r2SCAN meta-GGA gives IrLa2 (space group Pnma, orthorhombic) an average QTAIM charge of La of 1.13 e and an average QTAIM charge of Ir of -2.27 e.

r2SCAN meta-GGA predicts that ZrTeO5 (space group C2/c, monoclinic) has an average QTAIM charge of Zr of 2.75 e, an average QTAIM charge of Te of 3.57 e and an average QTAIM charge of O of -1.26 e.

r2SCAN meta-GGA gives Zr3PdPt2InAl2 (space group Amm2) an average QTAIM charge of Zr of 1.70 e, an average QTAIM charge of Pd of -2.52 e, an average QTAIM charge of Pt of -2.68 e, an average QTAIM charge of In of -0.07 e and an average QTAIM charge of Al of 1.43 e.

r²SCAN+rVV10 gives NpHBr2 (space group P6_3/mmc, hexagonal) an average QTAIM charge of Np of 1.87 e, an average QTAIM charge of H of -0.59 e and an average QTAIM charge of Br of -0.64 e.

r2SCAN meta-GGA gives base-centered orthorhombic (BCO) titanium nickelide an average QTAIM charge of Ti of 1.35 e and an average QTAIM charge of Ni of -1.35 e.

r2SCAN meta-GGA predicts that Rh2Mg3 (space group I4/mmm, tetragonal) has an average QTAIM charge of Mg of 1.52 e and an average QTAIM charge of Rh of -2.28 e.

r²SCAN+rVV10 predicts that AgLa2FrS4 (space group Cmcm, orthorhombic) has an average QTAIM charge of Fr of 0.80 e, an average QTAIM charge of Ag of 0.29 e, an average QTAIM charge of La of 1.92 e and an average QTAIM charge of S of -1.23 e.

r2SCAN meta-GGA predicts that Rh3Ho7 (space group P6_3mc, hexagonal) has an average QTAIM charge of Ho of 1.02 e and an average QTAIM charge of Rh of -2.39 e.

r2SCAN meta-GGA gives La2MgRh3As4 (space group P-4m2) an average QTAIM charge of La of 1.58 e, an average QTAIM charge of Mg of 1.60 e, an average QTAIM charge of Rh of -0.63 e and an average QTAIM charge of As of -0.72 e.

r²SCAN+rVV10 predicts that NpCoCsS3 (space group Cmcm, orthorhombic) has an average QTAIM charge of Cs of 0.81 e, an average QTAIM charge of Co of 0.66 e, an average QTAIM charge of Np of 1.94 e and an average QTAIM charge of S of -1.14 e.

r²SCAN+U gives CaW2O10P2 (space group Fddd, orthorhombic) an average QTAIM charge of Ca of 1.70 e, an average QTAIM charge of W of 2.52 e, an average QTAIM charge of P of 3.88 e and an average QTAIM charge of O of -1.45 e.

r2SCAN meta-GGA gives PtGeAs (space group Pbca, orthorhombic) an average QTAIM charge of Pt of -0.60 e, an average QTAIM charge of Ge of 0.62 e and an average QTAIM charge of As of -0.02 e.

r2SCAN meta-GGA predicts that AlCuOTe (space group P4/nmm, tetragonal) has an average QTAIM charge of Cu of 0.16 e, an average QTAIM charge of Al of 2.06 e, an average QTAIM charge of O of -1.78 e and an average QTAIM charge of Te of -0.44 e.

r²SCAN+U+rVV10 gives W6NaCCl18 (space group P1, triclinic) an average QTAIM charge of Na of 0.89 e, an average QTAIM charge of W of 1.80 e, an average QTAIM charge of C of -1.59 e and an average QTAIM charge of Cl of -0.56 e.

r²SCAN+U predicts that V5O9 (space group P1, triclinic) has an average QTAIM charge of V of 2.11 e and an average QTAIM charge of O of -1.17 e.

r2SCAN meta-GGA predicts that Ba5Ga2Al3Ge (space group P-6m2) has an average QTAIM charge of Ba of 1.08 e, an average QTAIM charge of Ga of -1.60 e, an average QTAIM charge of Al of -0.03 e and an average QTAIM charge of Ge of -2.11 e.